[PBEsol+DMFT] AgCuAuI2Br2 (space group #81), superlattice with a 2 + 2 repeat: maximum long-time d-shell magnetic moment in the paramagnetic phase = 0.002 μ_B, maximum short-time (τ = 0) d-shell moment = 0.140 μ_B, quasiparticle mass renormalization = 1.000
[r2SCAN] Ba2SrMgSe2S2 (space group #6), superlattice with a 3 + 3 repeat: calculated energy gap = 2.20 eV
[HLE17] ZrSeHI, 2D form, parallel-stacked bilayer, Se on top of H (remark: doubtful): ionization potential (IP) = 4.46 eV
[LAK] ordered Hf0.5Zr0.5SeTe (space group #164), superlattice with a 2 + 2 repeat: DOS near E_F (about ±0.4 eV) = 0.145 states/eV per atom
[BEEF-vdW] TiNbAl2 (space group #123), superlattice with a 2 + 2 repeat: elastic stiffness constant C44 = 112.1 GPa
[MACE-MPA-0 (machine-learned potential)] MgTaPt2 (space group #123): volume = 16.2 Å3/atom
[HSE06] MnVRh2 (space group #123), superlattice with a 2 + 2 repeat (remark: not the ground state): net magnetic moment μ = 1.05 Bohr magnetons per atom
[BEEF-vdW] Zr2SiGe3 (space group Amm2): DOS near E_F (about ±0.4 eV) = 0.768 states/eV per atom